DFT results

formula, symmetry, system, theory, remark, magnetic moment [Bohr magnetons per atom]
monoclinic VPt2SSe5, Cm, "isolated sheet, 1 monolayer", DFT-LDA, -, 0.1
orthorhombic SrCuCo2F8, Cmmm, -, r2SCAN meta-GGA, -, 0.6
MnGeSe4, P2/m, "sheet, 1 layer", DFT-LDA, -, 0.5
hexagonal Co(0001) surface, P6/mmm, t_film = 8.8 Å, DFT (PBEsol), -, 1.7
TlMnCl3, Pnma, "(001) surface, 14.4 Å film", r2SCAN meta-GGA, -, 1.0
rhombohedral PdNi7(11-20) surface, R-3m, t_film = 3.8 Å, r2SCAN meta-GGA, -, 0.8
MnPd2Ga, -, "film with its surfaces parallel to the (100) planes, ~8 Å thick ({110} of the parent tetragonal lattice)", DFT-LDA, -, 1.1
Mn3Si, Fm-3m, -, r2SCAN meta-GGA, -, 0.7
tetragonal ScFe4P2(100) surface, P4_2/mnm, t_film = 10.2 Å, r2SCAN meta-GGA, -, 1.1
monoclinic Zn2VO4(100) surface, C2/m, t_film = 10.2 Å, DFT (PBEsol), -, 0.1
tetragonal Fe5Co3Pd2, P4/mmm, -, HSE06 hybrid DFT, -, 2.2
rhombohedral Fe2Co3, R-3m, -, WC, -, 2.1
tetragonal CuAgB2F10, P4, -, HSE06 hybrid DFT, "doubtful: the k-mesh, or the interpolation on it, may be too coarse", 0.1
HoB12, Fm-3m, -, LDA+U+SOC, -, 0.3
MnCo2Al, -, "(110) film, about 10 Å thick", DFT (PBEsol), -, 1.1
tetragonal CoNi5Cu4, P4/mmm, -, DFT (PBEsol), -, 0.3